Computed values

Within r2SCAN, a substitutional Cu impurity at the Ir site in Al₉CaIr₂ (No. 191) (16.7% Cu-doped) is found to have an a of 8.082 Å, a cell length c of 3.943 Å, an average distance from the dopant site to its 9 nearest neighbors of 2.523 Å and a per-atom volume change ΔV/V_0 of -0.687 %.